Simulation summary

pyridine adsorbed on Ru(0001), with a quarter layer of O in hcp hollows (2×2), undissociated, 0.99 molecules/nm² / rev-vdW-DF2 / shortest bond from adsorbate N to surface Ru: 2.22 Å